DFT-HSE06 predicts that Sr4BiI5 [C2/m] has a calculated energy gap of 1.98 eV.
DFT-HSE06 gives MoO(OH) [P21/m] a calculated energy gap of 2.89 eV.
DFT-HSE06 predicts that K2LiAsF6 [Fm-3m] has a calculated energy gap of 5.98 eV.
r²SCAN+rVV10 gives Y2ZrTe4 [C2/m] a calculated energy gap of 0.00 eV.
DFT-HSE06 gives Ag2IrF8 [C2/m] a calculated energy gap of 0.00 eV.
DFT-HSE06 predicts that RbCrGe2Cl8 [P-3] has a calculated energy gap of 3.13 eV.
DFT-HSE06 gives Ba4Ti11O26 [P1] a calculated energy gap of 4.46 eV.
DFT-HSE06 gives NaWCl6 [C2/c] a calculated energy gap of 1.35 eV.